Calculated properties

Ca7NbSi2N9(111) (space group P21/m) by r²SCAN → surface energy 1.11 J/m2
B19 TiPd(001) by r²SCAN → surface energy 1.68 J/m2
YZr2N3(10-1) (space group C2/m) by r²SCAN → surface energy 1.45 J/m2
CaPd2Cu3 (space group P6/mmm), (10-11) surface by r²SCAN → surface energy 1.48 J/m2
HgCd7Al8Sb8Te8 (space group P1), (2-15) surface by r²SCAN → surface energy 0.41 J/m2
Sc2TiIr5B2 (space group P4/mbm), (311) surface by PBEsol → surface energy 2.45 J/m2
Bi2WO6 (space group Aea2), (031) surface by r²SCAN → surface energy 0.71 J/m2
Ti2ReB2(301) (space group P4/mbm) by r²SCAN → surface energy 3.64 J/m2
TiRh2Cu (space group P4/mmm), (101) surface by r²SCAN → surface energy 2.31 J/m2
Ta5Si3B(21-30) (space group P63/mcm) by r²SCAN → surface energy 2.53 J/m2
HfTi3N2(010) (space group Amm2) by PBEsol → surface energy 2.42 J/m2
W(N3)6 (space group P-3), (10-10) surface by r2SCAN+rVV10 → surface energy 0.11 J/m2
Sr2Bi2S5(0001) (space group P-3m1) by r²SCAN → surface energy 0.03 J/m2
Tb3Si2S8I(20-1) (space group C2/c) by r²SCAN → surface energy 0.32 J/m2
ScIrAl5(102) (space group P4/mmm) by r²SCAN → surface energy 1.61 J/m2
La16RhSi11 (space group P-4), (130) surface by r²SCAN → surface energy 1.01 J/m2
potassium aluminate (KAlO2) (space group I-42d), (101) surface by r2SCAN+rVV10 → surface energy 1.32 J/m2
perovskite HoGaO3(140) by r²SCAN → surface energy 1.63 J/m2
PaB12(110) (space group Fm-3m) by r2SCAN+rVV10 → surface energy 3.40 J/m2
BaBS3(111) (space group P1) by r2SCAN+rVV10 (remark: may be polar) → surface energy 0.50 J/m2
MgSnN2 (space group Pna21), (100) surface by r2SCAN+rVV10 → surface energy 1.95 J/m2
B2 RhGa (space group Pm-3m), (210) surface by r²SCAN → surface energy 1.52 J/m2
NiCuZn2(001) (space group P4/mmm), nonmagnetic calculation by r²SCAN → surface energy 1.43 J/m2
hcp magnesium(0001) by r²SCAN → surface energy 0.61 J/m2; vs observed: Mg (P63/mmc): mean surface energy 0.79 J/m²
BiMgSe2I(20-1) (space group C2/m) by r²SCAN → surface energy 0.29 J/m2
KNaLaNbO5(001) (space group P4/nmm) by r²SCAN (remark: may be polar) → surface energy 1.40 J/m2
Zn2Sn2AsP3(010) (space group C2) by r²SCAN → surface energy 0.87 J/m2
Tm2AlSi2 (space group Immm), (011) surface by r²SCAN → surface energy 1.36 J/m2
Ti3AlN (space group Cmcm), (011) surface by r²SCAN → surface energy 2.16 J/m2
Zr2BeSi(001) (space group Amm2) by r²SCAN → surface energy 1.73 J/m2
CsYSe2(10-17) (space group R-3m) by r2SCAN+rVV10 → surface energy 0.49 J/m2
SiSe (space group Pmna), (010) surface by r2SCAN+rVV10 → surface energy 0.09 J/m2